Simulation summary

When the point defect Cu_Co in Fe2Co (space group P-6m2) (substituted fraction x = 1/18) is calculated with DFT (r2SCAN), the density of states within about 0.4 eV of the Fermi level is 1.000 states/eV per atom, the spin polarisation near the Fermi level is -72.47 %, the net spin moment of the cell is 128 μB and the largest spin moment on one atom is 2.810 μB.
When TaWMo5 (space group I4mm) is calculated with r2SCAN+D3(BJ), the density of states within about 0.4 eV of the Fermi level is 0.448 states/eV per atom.
We ran hybrid DFT (HSE06) on the point defect V_Zn^{×} (next to 6 Sc and 3 Zn) in ScZn2 (space group P-62m) (27-atom supercell) and found that its density of states within about 0.4 eV of the Fermi level is 0.449 states/eV per atom.
When the point defect Pd_Ni^{×} in a sheet of TaPdNiTe3 (36-atom supercell) is calculated with DFT (PBEsol) (remark: doubtful), the density of states within about 0.4 eV of the Fermi level is 0.460 states/eV per atom.